Simulation summary

Within HSE06 hybrid DFT, V2H (I41/amd) (r2SCAN structure) is found to have a product ρλ of resistivity and mean free path (constant mean free path, along a) of 7.83 ×10⁻¹⁶ Ω m², a product ρλ of resistivity and mean free path (constant mean free path, along c) of 8.14 ×10⁻¹⁶ Ω m² and a product ρλ of resistivity and mean free path (constant mean free path, from the conductivity's mean over directions) of 7.93 ×10⁻¹⁶ Ω m².